Calculated properties

At the r²SCAN level, TiNb$_2$Au (P4mm) shows an absorptive part of the interband relative permittivity at 3 eV of 16 and an absorptive part of the interband relative permittivity at 5 eV of 12.
At the r²SCAN level, Y$_2$Ir$_5$GaB$_2$ (P4/mbm) shows a reflectance (λ = 450 nm) of 50 %, a reflectance (λ = 550 nm) of 49 %, a reflectance (λ = 633 nm) of 50 % and a reflectance (λ = 650 nm) of 50 %.
At the r²SCAN level, Y3Zn (Immm) shows an occupation n_4d per Y atom of 2.2, an Y 4d-band center vs. E$_F$ (occupied states) of -1.04 eV, an occupation n_3d per Zn atom of 9.9 and a Zn 3d-band center vs. E$_F$ (occupied states) of -7.07 eV.
According to HSE06, Pd$_2$VO$_6$ (P4$_2$/mnm) has a largest magnitude of the magnetisation integrated over one V-centred atomic sphere of 0.75 Bohr magnetons.
According to r²SCAN, La$_3$ZnSi$_2$ (Pnma) has a shear modulus μ of 31.6 GPa, a Young's modulus of 78.8 GPa, a Poisson's coefficient ν of 0.25, a density ρ of 5.59 g/cm^3, a bulk modulus B of 49.9 GPa and a universal elastic anisotropy index of 0.60.
According to r²SCAN, Rb$_6$CdF$_8$ (Fm$\bar{3}$m) has a V$_{zz}$ at the Rb nucleus of 5.67 ×10²¹ V/m², an asymmetry parameter η of the Rb EFG tensor of 0.70, an absolute value of eQV_zz/h at the rubidium nucleus of 18.3 MHz, a highest nuclear quadrupole resonance frequency of rubidium of 9.86 MHz and a V$_{zz}$ at the Cd nucleus of 0.00 ×10²¹ V/m².
At the r²SCAN+rVV10 level, Sn$_4$SbTe$_3$ (I4/mmm) (remark: metallic, and in good metals electrons carry most of the heat) shows a K/μ of 2.03, a longitudinal acoustic velocity of 3.51 km/s, a transverse sound velocity of 1.91 km/s, an average speed of sound of 2.13 km/s, a Debye temp. of 203 K and a theoretical minimum κ$_L$ of 0.42 W/(m K).
According to r²SCAN, Sc$_3$Mn$_2$PdGe$_3$ (Amm2) has a maximum integrated spin magnetization within an atomic sphere of 3.63 Bohr magnetons and a stabilization energy of the best altermagnetic state over the best competing magnetic state of -61 meV per magnetic atom.
According to r²SCAN+rVV10 shifted to the HSE06 gap, Rb2AgCaCl5 (Cmc21) has a photon energy at which the direct absorption coefficient reaches 1 μm⁻¹ of 4.75 eV, a calculated excess of the optical onset over the energy gap of 0.13 eV, a photon energy at which the direct absorption coefficient reaches 10 μm⁻¹ of 6.68 eV, a direct-transition absorption coefficient α(589 nm) of 0.00 per μm and an ideal solar cell efficiency for a 0.5 μm thick absorber with direct absorption only of 0.0 %.
At the r²SCAN+U level, Ba$_3$Al$_2$UO$_8$ (P$\bar{3}$m1) shows a μ_0M_s of 0.10 T.
At the r²SCAN level, BaCa3Au (Pm-3m) shows a total spin mag. moment incl. SO coupling of 0.02 μB per formula unit.
At the r²SCAN+rVV10 level, NaTlSr2Cl6 (R3) shows an average Bader volume per Na atom of 9.7 Å^3, an average Bader volume per Tl atom of 33.0 Å^3, an average Bader volume per Sr atom of 19.0 Å^3 and an average Bader volume per Cl atom of 37.0 Å^3.
According to r²SCAN, Ba$_2$Pt$_6$GaSb (C2/m) has an absorption cross section per particle volume (C$_{abs}$/V) for a small sphere immersed in water, 400 to 700 nm of 17 μm²/μm³ and an absorption cross section per particle volume (C$_{abs}$/V) for a small sphere immersed in water, 700 to 1350 nm of 5.7 μm²/μm³.
According to r²SCAN, Y4Mg5Ni2 (P2/m) has an elastic stiffness C46 of -4.6 GPa.
At the r²SCAN+rVV10 level, Ba$_2$MnS$_4$ (I4/mmm) shows a total magnetic moment per atom of 0.45 μB per atom.
According to r²SCAN+rVV10, Ga$_2$SiTe (I$\bar{4}$2d) has an elastic stiffness C11 of 92.3 GPa, an elastic stiffness C12 of 43.1 GPa, an elastic stiffness C13 of 42.1 GPa, an elastic stiffness C33 of 96.0 GPa, an elastic stiffness C44 of 44.9 GPa and an elastic stiffness C66 of 44.8 GPa.